DFT results

| compound | system | method | remark | segregation energy from a substitutional site in bulk Ru (negative if bound) (most stable site) [eV] |
|---|---|---|---|---|
| Ni at the Σ13 (31-40)[0001] symmetric tilt grain boundary in hcp Ru | 0.83 nm² per solute atom | r2SCAN | this method missed its lab check | -0.63 |